Task: estimate the DFT (r2SCAN) result for VPd2 [Immm, #71] (+2% biaxial strain parallel to (010)).
Answer: longest distance from Pd to its first shell of neighbours 2.861 Å and strain normal to the (010) plane -2.750 %